Relaxed structures from a DFT study of RuOF4 adsorbed on Ru(0001) precovered with 11.8 F per nm²

They can include metastable forms and reference structures, such as a clean host or a free molecule. Learned potentials proposed many of the starting structures, and made any amorphous part.

A slab (F16ORu65), relaxed in rev-vdW-DF2 with the first 32 atoms held:
82
Lattice="10.8425 0 0 -5.4212 9.3898 0 0 0 25" pbc="T T F"
Ru 0 1.565 6
Ru 2.711 1.565 6
Ru 5.421 1.565 6
Ru 8.132 1.565 6
Ru -1.355 3.912 6
Ru 1.355 3.912 6
Ru 4.066 3.912 6
Ru 6.777 3.912 6
Ru -2.711 6.26 6
Ru 0 6.26 6
Ru 2.711 6.26 6
Ru 5.421 6.26 6
Ru -4.066 8.607 6
Ru -1.355 8.607 6
Ru 1.355 8.607 6
Ru 4.066 8.607 6
Ru 1.355 0.783 8.138
Ru 4.066 0.783 8.138
Ru 6.777 0.783 8.138
Ru 9.487 0.783 8.138
Ru 0 3.13 8.138
Ru 2.711 3.13 8.138
Ru 5.421 3.13 8.138
Ru 8.132 3.13 8.138
Ru -1.355 5.477 8.138
Ru 1.355 5.477 8.138
Ru 4.066 5.477 8.138
Ru 6.777 5.477 8.138
Ru -2.711 7.825 8.138
Ru 0 7.825 8.138
Ru 2.711 7.825 8.138
Ru 5.421 7.825 8.138
Ru 0.017 1.577 10.234
Ru 4.085 3.899 10.249
Ru 5.437 6.285 10.249
Ru 2.728 1.574 10.263
Ru 5.437 1.58 10.281
Ru 8.139 1.578 10.265
Ru -1.328 3.933 10.271
Ru 1.371 3.916 10.292
Ru 6.786 3.928 10.279
Ru -2.694 6.279 10.251
Ru 0.011 6.27 10.264
Ru 2.71 6.289 10.269
Ru -4.045 8.613 10.296
Ru -1.329 8.622 10.294
Ru 1.384 8.62 10.319
Ru 4.094 8.6 10.284
Ru 9.511 0.792 12.294
Ru 8.187 3.157 12.305
Ru 4.073 5.472 12.252
Ru 6.85 5.474 12.34
Ru 1.305 0.863 12.351
Ru 4.059 0.887 12.377
Ru 6.81 0.922 12.384
Ru 0.046 3.063 12.373
Ru 2.806 3.099 12.364
Ru 5.529 3.184 12.45
Ru -1.384 5.557 12.365
Ru 1.385 5.577 12.377
Ru -2.636 7.764 12.358
Ru 0.088 7.773 12.375
Ru 2.848 7.8 12.422
Ru 5.464 7.903 12.398
F -3.087 9.18 13.829
F -0.476 4.44 13.852
F 2.072 4.355 13.873
O 4.614 4.421 13.873
F 1.95 9.013 13.875
F -0.57 9.066 13.851
F 0.828 2.037 14
F 6.133 2.022 14.032
F 3.512 2.055 14.012
F 0.821 6.707 14.009
F -1.855 6.775 14.007
F 9.515 0.815 14.176
F 8.315 3.16 14.182
F 7.028 5.359 14.408
Ru 5.243 6.176 14.35
F 3.415 7.021 14.36
F 5.707 8.132 14.448
F 5.06 6.022 16.2

A slab (F16ORu65, net moment 2.1 μB), relaxed in rev-vdW-DF2 with the first 32 atoms held:
82
Lattice="10.8425 0 0 -5.4212 9.3898 0 0 0 25" pbc="T T F"
Ru 0 1.565 6
Ru 2.711 1.565 6
Ru 5.421 1.565 6
Ru 8.132 1.565 6
Ru -1.355 3.912 6
Ru 1.355 3.912 6
Ru 4.066 3.912 6
Ru 6.777 3.912 6
Ru -2.711 6.26 6
Ru 0 6.26 6
Ru 2.711 6.26 6
Ru 5.421 6.26 6
Ru -4.066 8.607 6
Ru -1.355 8.607 6
Ru 1.355 8.607 6
Ru 4.066 8.607 6
Ru 1.355 0.783 8.138
Ru 4.066 0.783 8.138
Ru 6.777 0.783 8.138
Ru 9.487 0.783 8.138
Ru 0 3.13 8.138
Ru 2.711 3.13 8.138
Ru 5.421 3.13 8.138
Ru 8.132 3.13 8.138
Ru -1.355 5.477 8.138
Ru 1.355 5.477 8.138
Ru 4.066 5.477 8.138
Ru 6.777 5.477 8.138
Ru -2.711 7.825 8.138
Ru 0 7.825 8.138
Ru 2.711 7.825 8.138
Ru 5.421 7.825 8.138
Ru 0.003 1.566 10.3
Ru 2.709 1.566 10.3
Ru 5.416 1.574 10.285
Ru 8.138 1.573 10.283
Ru -1.35 3.909 10.287
Ru 1.356 3.909 10.3
Ru 4.061 3.911 10.287
Ru 6.778 3.911 10.274
Ru -2.709 6.259 10.274
Ru -0.005 6.251 10.283
Ru 2.718 6.252 10.286
Ru 5.43 6.255 10.279
Ru -4.067 8.612 10.287
Ru -1.366 8.607 10.285
Ru 1.355 8.607 10.272
Ru 4.077 8.605 10.286
Ru 1.36 0.763 12.346
Ru 4.091 0.768 12.333
Ru 6.774 0.762 12.306
Ru 9.46 0.765 12.33
Ru -0.021 3.142 12.349
Ru 2.73 3.136 12.346
Ru 1.357 5.51 12.329
Ru 6.789 5.47 12.308
Ru 0.016 7.837 12.306
Ru 2.69 7.837 12.318
Ru 5.459 3.123 12.363
Ru 8.096 3.122 12.366
Ru -1.367 5.512 12.366
Ru 4.097 5.512 12.39
Ru -2.686 7.796 12.363
Ru 5.407 7.781 12.39
F 5.418 0.003 13.919
F 1.355 2.348 13.901
F 4.128 2.415 13.908
F 9.415 2.43 13.914
F -0.11 4.714 13.914
F 2.76 4.722 13.903
F 1.36 7.035 13.923
F -2.737 9.304 13.908
F 5.424 9.333 13.903
F 2.72 9.386 13.923
F 6.777 2.86 14.001
O 4.575 6.748 14.013
F -1.8 6.787 14
F 6.812 5.457 14.387
Ru 5.413 6.264 15.595
F 4.728 4.546 15.791
F -4.283 7.716 15.791
F 4.251 6.935 16.864

A slab (F16ORu65, net moment 1.4 μB), relaxed in rev-vdW-DF2 with the first 32 atoms held:
82
Lattice="10.8425 0 0 -5.4212 9.3898 0 0 0 25" pbc="T T F"
Ru 0 1.565 6
Ru 2.711 1.565 6
Ru 5.421 1.565 6
Ru 8.132 1.565 6
Ru -1.355 3.912 6
Ru 1.355 3.912 6
Ru 4.066 3.912 6
Ru 6.777 3.912 6
Ru -2.711 6.26 6
Ru 0 6.26 6
Ru 2.711 6.26 6
Ru 5.421 6.26 6
Ru -4.066 8.607 6
Ru -1.355 8.607 6
Ru 1.355 8.607 6
Ru 4.066 8.607 6
Ru 1.355 0.783 8.138
Ru 4.066 0.783 8.138
Ru 6.777 0.783 8.138
Ru 9.487 0.783 8.138
Ru 0 3.13 8.138
Ru 2.711 3.13 8.138
Ru 5.421 3.13 8.138
Ru 8.132 3.13 8.138
Ru -1.355 5.477 8.138
Ru 1.355 5.477 8.138
Ru 4.066 5.477 8.138
Ru 6.777 5.477 8.138
Ru -2.711 7.825 8.138
Ru 0 7.825 8.138
Ru 2.711 7.825 8.138
Ru 5.421 7.825 8.138
Ru -1.327 3.934 10.239
Ru 0.018 1.582 10.301
Ru 2.737 1.578 10.269
Ru 5.441 1.583 10.27
Ru 8.144 1.568 10.254
Ru 1.378 3.924 10.299
Ru 4.082 3.918 10.275
Ru 6.786 3.941 10.279
Ru -2.68 6.286 10.288
Ru 0.017 6.266 10.271
Ru 2.728 6.269 10.268
Ru 5.451 6.269 10.268
Ru -4.043 8.608 10.258
Ru -1.332 8.619 10.3
Ru 1.377 8.62 10.278
Ru 4.099 8.614 10.251
Ru 1.433 0.727 12.349
Ru 8.199 3.106 12.257
Ru 4.132 5.575 12.332
Ru 2.767 7.866 12.303
Ru 6.808 0.844 12.367
Ru 9.521 0.777 12.388
Ru 4.091 0.883 12.373
Ru 2.798 3.088 12.382
Ru -0.012 3.232 12.361
Ru 5.56 3.152 12.411
Ru -1.301 5.429 12.37
Ru 6.872 5.474 12.359
Ru 1.414 5.595 12.386
Ru 0.1 7.793 12.364
Ru -2.74 7.909 12.392
Ru 5.413 7.885 12.352
O 4.629 4.339 13.78
F 0.778 2.018 13.856
F 8.925 2.109 13.945
F 2.035 4.346 13.886
F -1.85 6.769 13.882
F -0.534 9.083 13.877
F 2.215 9.054 13.942
F 3.51 1.994 14.019
F 6.293 2.112 14.019
F -0.634 4.408 14.018
F 0.902 6.751 14.009
F 4.898 9.045 13.985
F -3.246 9.076 14.01
F 7.168 5.031 14.371
Ru 5.394 5.94 14.616
F 3.698 6.745 14.87
F 6.318 7.324 15.438
F 5.216 5.051 16.253

A slab (F16ORu65), relaxed in rev-vdW-DF2 with the first 32 atoms held:
82
Lattice="10.8425 0 0 -5.4212 9.3898 0 0 0 25" pbc="T T F"
Ru 0 1.565 6
Ru 2.711 1.565 6
Ru 5.421 1.565 6
Ru 8.132 1.565 6
Ru -1.355 3.912 6
Ru 1.355 3.912 6
Ru 4.066 3.912 6
Ru 6.777 3.912 6
Ru -2.711 6.26 6
Ru 0 6.26 6
Ru 2.711 6.26 6
Ru 5.421 6.26 6
Ru -4.066 8.607 6
Ru -1.355 8.607 6
Ru 1.355 8.607 6
Ru 4.066 8.607 6
Ru 1.355 0.783 8.138
Ru 4.066 0.783 8.138
Ru 6.777 0.783 8.138
Ru 9.487 0.783 8.138
Ru 0 3.13 8.138
Ru 2.711 3.13 8.138
Ru 5.421 3.13 8.138
Ru 8.132 3.13 8.138
Ru -1.355 5.477 8.138
Ru 1.355 5.477 8.138
Ru 4.066 5.477 8.138
Ru 6.777 5.477 8.138
Ru -2.711 7.825 8.138
Ru 0 7.825 8.138
Ru 2.711 7.825 8.138
Ru 5.421 7.825 8.138
Ru 0.006 1.568 10.27
Ru 2.707 1.567 10.271
Ru 5.427 1.569 10.27
Ru 8.129 1.567 10.271
Ru -1.35 3.909 10.299
Ru 1.356 3.905 10.269
Ru 4.072 3.909 10.3
Ru 6.776 3.905 10.27
Ru -2.704 6.262 10.268
Ru -0.003 6.262 10.27
Ru 2.717 6.263 10.269
Ru 5.417 6.262 10.271
Ru -4.061 8.604 10.301
Ru -1.354 8.601 10.268
Ru 1.361 8.604 10.3
Ru 4.066 8.601 10.27
Ru 1.349 0.803 12.321
Ru 4.066 0.779 12.32
Ru 6.77 0.805 12.321
Ru 9.487 0.783 12.32
Ru 2.688 3.124 12.322
Ru 8.111 3.126 12.32
Ru -1.361 5.496 12.318
Ru 1.355 5.477 12.318
Ru 4.059 5.499 12.322
Ru 6.779 5.479 12.32
Ru -0.021 7.819 12.318
Ru 5.4 7.82 12.321
Ru 0.069 3.091 12.359
Ru 5.492 3.089 12.36
Ru -2.638 7.783 12.351
Ru 2.782 7.783 12.359
F 4.134 3.875 13.847
F -3.982 8.554 13.848
F 1.42 8.569 13.847
F 1.35 2.369 13.943
F -1.291 3.876 13.851
F 4.043 7.033 13.943
F 6.763 2.354 13.95
F -1.362 7.05 13.95
F 4.057 0.757 14.229
F 9.474 0.792 14.221
F 1.353 5.479 14.222
F 6.792 5.502 14.23
F 1.284 0.698 16.309
F 5.34 8.039 16.287
O -2.681 7.633 16.497
Ru -3.918 8.453 17.158
F 6.164 7.47 18.53
F 2.109 0.123 18.55
